Compound; Space group; System; Method; Result; observed
Ca₂MgO₃; #36; -; DFT-r2SCAN; "density 3.21 g cm⁻³; signed distance to the hull of all other phases (positive above) 55 meV/atom; cohesive energy (E_coh) 5.48 eV per atom"; -
LaV₂Cu₂; #156; -; DFT-r2SCAN; "density 6.75 g cm⁻³; signed distance to the hull of all other phases (positive above) 110 meV/atom; cohesive energy (E_coh) 4.22 eV per atom; density of states at the Fermi energy 0.59 per eV per atom"; -
V₂MoO₇; #4; -; r2SCAN+U+rVV10; "density 4.85 g cm⁻³; signed distance to the hull of all other phases (positive above) 21 meV/atom"; -
Sc₄V₄SnGe₃; #38; -; DFT-r2SCAN; "density 5.61 g cm⁻³; cohesive energy (E_coh) 4.69 eV per atom; density of states at the Fermi energy 0.764 per eV per atom"; -
V₂MoO₈; #12; -; r2SCAN+rVV10; "density 3.97 g cm⁻³; signed distance to the hull of all other phases (positive above) 73 meV/atom; cohesive energy (E_coh) 5.80 eV per atom"; -
NbTeF₂; #12; -; r2SCAN+rVV10; "density 5.77 g cm⁻³; signed distance to the hull of all other phases (positive above) 118 meV/atom; cohesive energy (E_coh) 4.89 eV per atom"; -
Co₆PtCu; #225; -; DFT-r2SCAN; "density 10.93 g cm⁻³; cohesive energy (E_coh) 4.72 eV per atom; density of states at the Fermi energy 0.673 per eV per atom"; -
Y₂Zn₂O₅; #62; -; DFT-r2SCAN; "density 5.41 g cm⁻³; signed distance to the hull of all other phases (positive above) 56 meV/atom; cohesive energy (E_coh) 5.64 eV per atom"; -
CeScCdH₇; #2; -; r2SCAN+rVV10; "density 4.87 g cm⁻³; signed distance to the hull of all other phases (positive above) 78 meV/atom; cohesive energy (E_coh) 3.06 eV per atom; density of states at the Fermi energy 0.10 per eV per atom"; -
NaCuO₂; #227; -; r2SCAN+U; "density 4.95 g cm⁻³; signed distance to the hull of all other phases (positive above) 60 meV/atom"; -
Zr₂Ta₄Ge₅; #72; no spin; DFT-r2SCAN; "density 11.17 g cm⁻³; cohesive energy (E_coh) 6.27 eV per atom; density of states at the Fermi energy 0.358 per eV per atom"; -
Fe₃Ni₁₇Ge₄; #189; -; DFT-r2SCAN; "density 9.08 g cm⁻³; signed distance to the hull of all other phases (positive above) 80 meV/atom; cohesive energy (E_coh) 4.65 eV per atom; density of states at the Fermi energy 0.82 per eV per atom"; -
MgNb3O6; P6322; -; DFT-r2SCAN; "density 5.56 g cm⁻³; signed distance to the hull of all other phases (positive above) 68 meV/atom; cohesive energy (E_coh) 6.50 eV per atom; density of states at the Fermi energy 0.33 per eV per atom"; -
Sr₂MnGeO₆; #225; -; DFT-r2SCAN; "density 6.01 g cm⁻³; signed distance to the hull of all other phases (positive above) 58 meV/atom; cohesive energy (E_coh) 5.27 eV per atom"; -
Ga₃WN₅; #156; -; DFT-r2SCAN; "density 7.99 g cm⁻³; signed distance to the hull of all other phases (positive above) 111 meV/atom; cohesive energy (E_coh) 4.97 eV per atom; density of states at the Fermi energy 0.02 per eV per atom"; -
Na₄AlNH₄; #160; -; r2SCAN+rVV10; "density 1.86 g cm⁻³; signed distance to the hull of all other phases (positive above) 47 meV/atom; cohesive energy (E_coh) 2.77 eV per atom"; -
CuO; #221; -; r2SCAN+U; "density 6.66 g cm⁻³; signed distance to the hull of all other phases (positive above) 413 meV/atom; density of states at the Fermi energy 0.09 per eV per atom"; CuO (tenorite, C2/c): density 6450 kg/m³
CaNiMoO₆; #2; -; r2SCAN+U; "density 4.31 g cm⁻³; signed distance to the hull of all other phases (positive above) 189 meV/atom"; -
NaWSi₂; #12; -; DFT-r2SCAN; "density 5.61 g cm⁻³; signed distance to the hull of all other phases (positive above) 39 meV/atom; cohesive energy (E_coh) 4.79 eV per atom; density of states at the Fermi energy 0.18 per eV per atom"; -
Ti₈Si; #164; -; DFT-r2SCAN; "density 4.63 g cm⁻³; signed distance to the hull of all other phases (positive above) 32 meV/atom; cohesive energy (E_coh) 4.89 eV per atom; density of states at the Fermi energy 0.57 per eV per atom"; -
NaAuHfO₃; #14; -; DFT-r2SCAN; "density 8.82 g cm⁻³; signed distance to the hull of all other phases (positive above) 98 meV/atom; cohesive energy (E_coh) 5.55 eV per atom"; -
Ti2Ta4VCr11; P3m1; -; DFT-r2SCAN; "density 9.78 g cm⁻³; signed distance to the hull of all other phases (positive above) 41 meV/atom; cohesive energy (E_coh) 4.66 eV per atom; density of states at the Fermi energy 0.54 per eV per atom"; -
Tl2NiGeO5; P-1; -; r2SCAN+U; density 8.01 g cm⁻³; -
AuMoN; C2/m; -; DFT-r2SCAN; "density 12.99 g cm⁻³; signed distance to the hull of all other phases (positive above) 65 meV/atom; cohesive energy (E_coh) 4.91 eV per atom; density of states at the Fermi energy 0.41 per eV per atom"; -